Computed values

ωB97M-V//ωB97X-D3(BJ) run on gaseous Mo(CH3CH(CH3)O)I3 finished: 2S+1 (ground state) = 3
LAK with a full core hole on r2SCAN geometries run on amorphous indium gallium zinc oxide with an atomic ratio of In:Ga:Zn = 1:3:2, O atom (neighbours Ga at 1.82 Å (which has 4 O), Ga at 1.88 Å (4 O), In at 2.11 Å (5 O)), quenched, defect-free, sample ID 6, 1 eV broadening applied, energy calibrant: measured ZnO peak (remark: such values missed their lab check; a learned potential made the glass) finished: E_onset (O K-edge, σ = 0.25 Mb) = 532.31 eV, centroid energy of the O K-edge absorption spectrum between 528 and 548 eV = 538.84 eV, energy position of peak 1 of 4 in the O K-edge X-ray absorption near-edge structure = 534.3 eV, absorption peak position E_peak at the O K edge (peak 2 of 4) = 537.7 eV, energy of the 3rd of 4 peaks in the O K-edge XAS spectrum = 540.7 eV, position of the 4th of 4 absorption peaks at the O K edge = 546.5 eV
LAK on r2SCAN geometries run on amorphous InZnO_x (In/Zn = 1/2), In atom (bonded to 5 O at 2.05 to 2.24 Å), melt-quench model no. 4, without defects (remark: such values missed their lab check, which had only other elements; a learned potential made the glass) finished: ¹¹⁵In quadrupolar coupling constant C_Q = -130 MHz
rev-vdW-DF2 run on Ir in place of one Al atom in the top plane of the Al-terminated θ-CuAl2(001) surface, Ir relaxes off the site (remark: run without spin, though it may be magnetic) finished: Ir height above the topmost atoms of the clean surface = -0.40 Å, Ir displacement from the ideal lattice site = 0.90 Å, shortest Ir–Al distance = 2.44 Å, shortest Ir–Cu distance = 2.83 Å, Bader charge of the iridium atom = -3.03 e, max. host atom displacement = 0.88 Å
HSE06 + one-dimensional multiphonon theory run on 4H-SiC in P63mc, Si on C's site next to interstitial H, on the quasi-cubic site of C, net spin 1 μB at charge 0 and 0 μB at charge -1, in a metastable form at charge 0 (remark: one charge is never the lowest (negative U); other routes probably dominate; such values missed their lab check badly, and real capture can be far faster) finished: direct NMP hole capture cross section, 150 K, charge state -1 = 1.5e-20 cm², direct NMP hole capture cross section, 450 K, charge state -1 = 1.7e-20 cm², hole capture coefficient C_p at 300 K by direct multiphonon capture, initial charge state -1 = 1.1e-13 cm³/s, activation energy of the hole capture cross section near 300 K for charge state -1 = 0.01 eV
HSE06 on r2SCAN+rVV10 geometries run on a bilayer of MoSSe (Se-Mo-S from the bottom) on MoSSe (S-Mo-Se from the bottom) in AbA BcB stacking, under a vertical pressure of 1 GPa, sites lettered from the bottom, anions in capitals (remark: not checked against measurements) finished: valence band edge E_v at the zone centre relative to the vacuum above the top surface = -6.260 eV, wavefunction weight on layer 1 from the bottom at the valence band edge E_v = 45 %, wavefunction weight on layer 2 from the bottom at the valence band edge E_v = 55 %, K-point conduction-band minimum (CBM) measured from the upper-surface vacuum level = -4.467 eV, layer-projected weight of the conduction band minimum (CBM) on layer 1 from the bottom = 100 %, layer-projected weight of the conduction band minimum (CBM) on layer 2 from the bottom = 0.00 %
r2SCAN on HSE06 geometries run on α-quartz SiO₂, As_Si-S_O pair, charge 0, spin 1/2, about C1 symmetry, nucleus: As with 3 O at 1.75 to 1.79 Å and 1 S at 2.34 Å, part of the defect, 2.34 Å from the atom with the most spin finished: C_Q(⁷⁵As) = -104 MHz, spin-up minus spin-down electron count in the atom's Voronoi cell = 0.274 electrons
binary-encounter-Bethe (BEB) theory on G0W0 levels//ωB97X-D3(BJ) run on gaseous SeMe(OSiMe3), name: methyl(trimethylsiloxo)selenium (remark: not checked against measurements) finished: total ionization cross section at an incident electron energy of 70 eV = 22.2 Å², total ionization cross section at an incident electron energy of 100 eV = 21.3 Å², total ionization cross section at an incident electron energy of 200 eV = 16.6 Å², total ionization cross section at an incident electron energy of 500 eV = 9.56 Å², total ionization cross section at an incident electron energy of 1000 eV = 5.75 Å²
r2SCAN run on amorphous indium gallium zinc oxide with an atomic ratio of In:Ga:Zn = 2:1:3, In atom (bonded to 5 O; 2.88 Å from the defect) at interstitial H (charge +1; as a hydroxyl; nearest metals Zn at 2.3 Å, Ga at 2.5 Å, Ga at 2.6 Å, In at 2.6 Å and In at 2.9 Å) (remark: not checked against measurements; a learned potential made the glass; without the cell's charged background, about 0.2 eV higher per unit of positive charge; with the core hole its sign may differ) finished: initial-state chemical shift of the In 1s binding energy from its mean in the defect-free film = 0.06 eV, change in the atom's initial-state In 1s binding energy on introducing the defect = 0.09 eV
r2SCAN+rVV10 run on (1̄11)-oriented monoclinic HfO₂ with a hydroxylated surface holding 2.3 terminal OH, 2.3 bridged OH and 2.3 H₂O per square nanometre, Hf atom (in C6H19HfN3; bonded to 3 N, and to 3 O of the surface) of reacted Hf(NMe2)4 (split into C6H19HfN3 (with H from the slab, on Hf and O) and C2H7N (with H from the slab, with no bond to the surface)), surface coverage 0.76 nm⁻² (remark: other products may be lower) finished: d_min(Hf–N) = 2.06 Å, max. Hf-N bond distance = 2.45 Å, minimum Hf–O bond distance to the substrate = 2.01 Å, longest Hf–O bond length to the surface = 2.18 Å, height relative to the topmost heavy atom of the surface before adsorption = 0.2 Å
r2SCAN run on diffusion of the pair of substitutional S and a vacancy on Ni sites along the Σ5 (210)[001] symmetric tilt grain boundary in CsCl-type NiAl (remark: not checked against measurements) finished: defect formation energy at the boundary minus that of the same defect in bulk NiAl = -1.78 eV
r2SCAN on r2SCAN+rVV10 geometries run on bare InAs (110) substrate, surface In atom (bonded to 3 As, and to O of the adsorbate; 0.2 Å below the adsorbate-free surface's top heavy atom) beside the adsorbed product of the step H2O → OH* + H* (H2O dissociates at a bond to H), surface coverage 0.64 nm⁻² (remark: the product may have lower forms) finished: ground-state Bader charge of In = 1.10 e, q_Bader(In) with the core hole (hole charge included) = 1.26 e
r2SCAN+rVV10 run on bare AlN(101̄0) following fluorine adsorption, 4.3 × 10¹⁴ cm⁻² F added, 0.93 nm² surface cell (remark: a rebuilt layer, which a real surface needn't reach; from a provisional projection) finished: average ICOHP of the F-Al bonds for added F coordinated to 1 Al = -7.77 eV, average covalent bond order ICOBI between F and Al for newly added F bonded to 1 Al = 0.64
LAK on r2SCAN geometries run on amorphous In-Ga-Zn oxide (In:Ga:Zn = 5:1:3), metal with a share of the trapped electrons at an O vacancy (charge 0) (remark: such values missed their lab check; a learned potential made the glass) finished: mean absolute ⁷¹Ga NQCC (C_Q) across 5 sites where that atom is Ga = 18.0 MHz, lowest absolute value of e²qQ/h (C_Q) for ⁷¹Ga among 5 such sites occupied by gallium = 14.0 MHz, max abs(C_Q) of ⁷¹Ga for 5 sites with Ga as that atom = 27.7 MHz, std. dev. (1σ) of abs(C_Q) for ⁷¹Ga over 5 sites where the atom is Ga = 5.6 MHz
r2SCAN+rVV10 run on a shorted capacitor of wurtzite Al0.67Sc0.33N (0001) between Ti-ended TiN(111) electrodes, 8 cation planes thick, ordered alloy with zigzag chains of the rarer cation, rock-salt TiN strained to fit the film, abrupt single-domain model, with 1/3 H added for each outermost cation at its top interface, polarized toward the top interface, at the interface that the polarization points away from (remark: not checked against measurements; the electrode is strained by up to 5.6%) finished: surface density of contacts between the film's Sc and the electrode's Ti = 14.5 per nm², length of the shortest contact between scandium in the film and titanium in the electrode = 2.69 Å, average length of interfacial contacts between Sc atoms of the film and Ti atoms of the electrode = 3.18 Å
r2SCAN+rVV10 run on polar orthorhombic (Pca21) ZrO2 with Sn on 6.25% of the cation sites, (111) film at -2% biaxial strain, one quasi-random Zr30Sn2O64 cell, uniform polarization reversal with oxygen crossing the cation planes, through Pbcm finished: mean distance moved by the anions relative to the cations = 0.668 Å, effective charge of an anion over its travel = -2.03 e
r2SCAN run on diffusion of the interstitial F along the coincidence interface of tetragonal MoSi2(110) with Ta-terminated WC-type TaN(0001), domain-matched at 4:9 surface unit cells, 0.1° twist, TaN carrying strains of 2.8% and 2.5% (remark: this method missed its lab check; an idealized interface) finished: migration energy along [1̄11] = 2.45 eV, migration barrier in the plane, perpendicular to [1̄11] = 2.45 eV, excess migration barrier over bulk for the easiest direction = 1.98 eV, migration barrier in the easiest direction minus the bulk's, plus the segregation energy = -1.97 eV
harmonic transition-state theory on optB88-vdW//rev-vdW-DF2 run on reaction Rh(C2H4)2(Cp)* → Rh(C2H4)2* + (Cp)* on Rh(111) precovered with 10.2 O per nm², surface cell area 1.57 nm² (remark: the same calculation in rev-vdW-DF2 missed its lab check on clean surfaces' barriers; includes a transfer of charge that depends on the cell, and is probably overstated; the barrier may be too high, as the path starts above the reactants' lowest state; DFT didn't follow the whole path; may be too fast, as any rise to the separated fragments isn't counted) finished: lg(k_fwd/s⁻¹) at 200 °C = -2.3, lg(k_fwd/s⁻¹) at 300 °C = 0.3, lg(k_fwd/s⁻¹) at 400 °C = 2.2
r2SCAN+rVV10 run on hydroxylated wurtzite ZnO(0001) (5.6 bridging OH/nm²), band of the antisymmetric Si-C stretch of CH3 bonded to Si (mixed with the rock of CH3 bonded to Si; 2 modes per cell) at the reacting site after the step O-H* + SiMe3(NMe2) → O-SiMe3* + HNMe2, cell area 1.1 nm² (remark: such values missed their lab check in r2SCAN+rVV10; the slab has an unscreened polarization field; the product may have lower forms) finished: harmonic frequency ω of the band's lowest-frequency mode = 661 cm^-1, harmonic vibrational frequency of the band's highest mode = 675 cm^-1
HSE06 run on Zn2SnO4 in P4122, Re on Zn's site, on the 4a site with 6 O neighbours at a mean 2.13 Å (remark: a further charge may be stable) finished: most positive thermodynamically stable charge state = 4 e, minimum stable charge q_min = 0.00 e
CCSD(T)//ωB97X-D3(BJ) run on gas-phase dissociation InF3(SMe2) → InF3 + Me2S (remark: not checked against measurements) finished: dissociation energy at 0 K = 1.29 eV
RPBE//r2SCAN+rVV10 run on adsorbate-free MgO(100), reaction Mg* + 2 HCl(g) + 2 PEt3(g) → Mg vacancy holding 2 H + MgCl2(PEt3)2(g) at a top Mg atom (originally bonded to 5 O), 1.41 nm² surface cell (remark: not checked against measurements) finished: overall reaction energy, normalized per atom removed = -0.66 eV
HSE06 ΔSCF run on Al₂O₃/Si(001) interface, Si atom (bonded to 1 H at 1.54 Å, 1 O at 1.70 Å and 2 Si at 2.31 to 2.35 Å; bonded to the added H; 0.7 Å into the Si from the interface) at interstitial H (charge -1; 0.9 Å into the Si from the interface) in a stack (remark: atoms' shifts narrowly missed their lab check; one small model of the interface; the frozen core made Si's shifts 12% too large in test molecules) finished: Si 2p BE shift vs. the same atom without the defect = -1.34 eV
PBEsol ΔSCF on r2SCAN geometries run on Ge, In_Ge-Liᵢ pair, at the measured lattice, charge 0, atom: Li with 9 Ge at 2.57 to 2.87 Å and 1 In at 2.59 Å, part of the defect (remark: such values missed their lab check, which had only other elements; one k-point can split like atoms by about 0.3 eV) finished: Li 1s binding energy minus that of interstitial lithium in charge state +1 = -0.31 eV
rev-vdW-DF2 run on Ir(hfac)(CO)₂(ads) → Ir(CF₃C(O)CC(CF₃)O)(CO)₂(ads) + H(ads) on Ir(111) bearing 5.6 NH per square nanometre, 1.61 nm² cell, hfac: hexafluoroacetylacetonate (remark: this method missed its lab check on clean surfaces' barriers; the layer has a lower arrangement that the search missed; the barrier may be too high, as the path starts above the reactants' lowest state; counts from the reactant's rearranged layer; the top may be too high, as its layer is in a higher form than the reactant's; the search may have missed a lower arrangement of the layer) finished: TS energy vs. gas-phase reactant = -0.78 eV, transition-state energy relative to that on the clean surface, both referenced to the gas phase = 1.01 eV
transition-state theory with Eckart tunneling on ωB97M-V//ωB97X-D3(BJ) run on gas-phase abstraction reaction of SiH₃N(CH₃)₂ with CF₃ to give SiH₂N(CH₃)₂ and CHF₃ finished: base-10 logarithm of the high-pressure-limit probability of reaction per collision at 100 °C = -6.0, base-10 logarithm of the high-pressure-limit probability of reaction per collision at 200 °C = -5.8, base-10 logarithm of the high-pressure-limit probability of reaction per collision at 300 °C = -5.6, base-10 logarithm of the high-pressure-limit probability of reaction per collision at 400 °C = -5.4
TASK run on Si vacancy near the SiO₂/relaxed Si₀.₅Ge₀.₅(001) interface, 8.9 angstroms inside the Si₀.₅Ge₀.₅ from interface 2, at a site with 2 Ge and 2 Si bonds (remark: one site in one model; one charge is only metastable; the same calculation in HSE06 missed its lab check) finished: E(+1/0) − E_V, with E_V of Si₀.₅Ge₀.₅ = -0.22 eV
PW6B95-D3(BJ)//ωB97X-D3(BJ) run on the gas-phase protolysis Rh(EtCp)(chd) + HI → Rh(chd)I + EtCpH, EtCpH: 1-ethylcyclopentadiene, chd: 1,3-cyclohexadiene (remark: the same calculation in ωB97M-V missed its lab check on activation energies; the saddle lies below the separated products) finished: enthalpic barrier at 298 K from infinitely separated reactants along the singlet reaction path = 44.9 kJ/mol
PBEsol on r2SCAN geometries run on ruthenium interstitial in amorphous MgAl₂O₄, total charge -1, E_F halfway between the band edges, sample mean over cells with the metal at each cell's lowest-energy site (remark: not checked against measurements; a learned potential made the glass) finished: heat of solution relative to bulk Ru = 5.90 eV, solution energy relative to an isolated Ru atom = -1.87 eV
rev-vdW-DF2 run on amorphous InGaZnO₄ surface carrying 6.9 × 10¹⁴ OH/cm², band of the O-H stretch of OH bonded to Ga (one mode per cell) at the reacting site after the step O-MoO2Cl* + H2O → O-MoO2(OH)* + HCl (earlier: MoO2Cl2 binds at O-H and loses Cl as HCl), cell area 1.2 nm² (remark: one small patch, and a learned potential made the glass; the product may have lower forms) finished: average interatomic distance in the bonds that stretch = 0.973 Å
TASK run on N on O's site near the interface of amorphous HfO2 on amorphous In2O3, 0.6 Å into the amorphous In2O3 from interface 1 (remark: one site in one model; a metastable level in HSE06; the glass itself may hold the carrier; includes a wider rearrangement of the stack; an unsure charge correction; the same calculation in HSE06 missed its lab check) finished: ε(+5/+4) − E_VBM, a-In₂O₃ = 1.56 eV
r2SCAN run on amorphous In₂O₃, In atom (bonded to 5 O; 3.91 Å from the defect) at interstitial H (charge -1; as H on metal; nearest metals In at 1.9 Å, In at 2.7 Å, In at 2.9 Å, In at 3.1 Å and In at 3.2 Å) (remark: not checked against measurements; a learned potential made the glass; usually not the lowest form at this charge; without the cell's charged background, about 0.2 eV higher per unit of positive charge; with the core hole its sign may differ) finished: initial-state chemical shift of the In 1s binding energy from its mean in the defect-free film = -0.09 eV, change in the atom's initial-state In 1s binding energy on introducing the defect = 0.08 eV